At the PET-OMat-S (machine-learned potential) level, hexagonal gallium(III) sulfide shows a formation energy from the elements of -0.67 eV per atom. When Ga2S3 (Cc) is measured, the formation enthalpy is -122.8 kcal/mol (298 K).
According to r2SCAN meta-GGA, cubic cesium silver iron chloride (remark: not the ground state) has a formation energy from the elements of -1.56 eV per atom.
At the OFR2 level, Sc10Se8SiSn (P4/m) (remark: doubtful: it includes the strain energy of another functional's geometry) shows a formation energy from the elements of -1.54 eV per atom.
At the HSE06 hybrid DFT level, AgCl3Na2 (Immm) shows a formation energy from the elements of -1.48 eV per atom.
At the N12 level, CrGeO4 (I41md) (remark: doubtful: it includes the strain energy of another functional's geometry) shows a formation energy from the elements of -1.74 eV per atom.
At the PET-OMAD-S (machine-learned potential) level, Nb2RuV3 (Cmmm) shows a formation energy from the elements of -0.13 eV per atom.
At the PET-OMat-S (machine-learned potential) level, GeNi9Pb2 (P-3m1) shows a formation energy from the elements of 0.03 eV per atom.
According to DFT (PBEsol), Sc3Cd2InO8 (Cm) has a formation energy from the elements of -2.44 eV per atom.
According to PET-OMat-S (machine-learned potential), Al8Cr5 (R3m) has a formation energy from the elements of -0.03 eV per atom. As measured, it has a formation enthalpy of -197 kJ/mol (γ2).
At the r2SCAN meta-GGA level, B4CrW3 (Imm2) shows a formation energy from the elements of -0.38 eV per atom.
According to r²SCAN+rVV10, Tl2ZrSe3 (P21/m) (remark: doubtful: it includes the strain energy of another functional's geometry) has a formation energy from the elements of -1.05 eV per atom.
At the DFT (PBEsol) level, AgCs2I6La (P-3m1) shows a formation energy from the elements of -1.47 eV per atom.
According to r2SCAN meta-GGA, chalcopyrite silver aluminum sulfide has a formation energy from the elements of -0.92 eV per atom.
At the DFT (PBEsol) level, AlGeLaO5 (C2/c) shows a formation energy from the elements of -2.81 eV per atom.
According to PET-MAD-S 1.6 (machine-learned potential), Pt5Rh2 (C2/m) has a formation energy from the elements of -0.05 eV per atom.
According to rVV10, CaThBr6 (Pmma) has a formation energy from the elements of -2.14 eV per atom.
According to r2SCAN meta-GGA, NbWV2S5Te3 (Pm) (remark: doubtful: it includes the strain energy of another functional's geometry) has a formation energy from the elements of -0.78 eV per atom.
According to MACE-MPA-0 (machine-learned potential), Cd2CsNaSb2 (P-3m1) has a formation energy from the elements of -0.38 eV per atom.
According to HSE06 hybrid DFT, Ag3Bi2CuO6 (Pc) has a formation energy from the elements of -0.53 eV per atom.
At the DFT (PBEsol) level, La2Ir2AlGa2 (Cm) shows a formation energy from the elements of -0.73 eV per atom.
At the DFT-LDA level, GaLa3O (P4/mmm) (remark: doubtful: it includes the strain energy of another functional's geometry) shows a formation energy from the elements of -1.46 eV per atom.
At the DFT (PBEsol) level, RuNi4Al5 (C2/m) shows a formation energy from the elements of -0.67 eV per atom.
At the DFT (PBEsol) level, Ag2GeHgS3Te (P1) shows a formation energy from the elements of -0.19 eV per atom.
At the MS-B86bl level, MgTiZn (P4/nmm) (remark: doubtful: it includes the strain energy of another functional's geometry) shows a formation energy from the elements of -0.11 eV per atom.
At the r²SCAN+SOC level, Pt4AuCu (P4/mmm) shows a formation energy from the elements of -0.02 eV per atom.
According to DFT (PBEsol), CaCuPd3Zn2 (Fmm2) has a formation energy from the elements of -0.43 eV per atom.
At the PET-OMat-S (machine-learned potential) level, FeRhCo2 (I-4m2) shows a formation energy from the elements of 0.03 eV per atom.
At the PET-OMat-S (machine-learned potential) level, HgMg3SeTe3 (R3m) shows a formation energy from the elements of -0.76 eV per atom.
According to mBEEF, Ti3InAl4N8 (P3m1) (remark: doubtful: it includes the strain energy of another functional's geometry) has a formation energy from the elements of -1.21 eV per atom.
According to DFT (PBEsol), Co4Zn4Sn2SiGe (Imm2) has a formation energy from the elements of -0.12 eV per atom.
At the DFT (PBEsol) level, AgSe2Y (P-42_1m) shows a formation energy from the elements of -1.23 eV per atom.
According to r²SCAN+D4, 21R-silicon carbide has a formation energy from the elements of -0.38 eV per atom. Measurements on SiC (β, cubic, F-43m) find a formation enthalpy of -65.3 kJ/mol (298 K).